Task: estimate the first-order quasi-harmonic phonons in HSE06 (with r2SCAN's k-mesh correction) result for Mg4B6O12Te (space group I-43m).
Answer: highest thermal expansion in any direction at 300 K by HSE06 2.6 10⁻⁶/K and size of the thermal expansion along the axis that changes most at 300 K by HSE06 2.6 10⁻⁶/K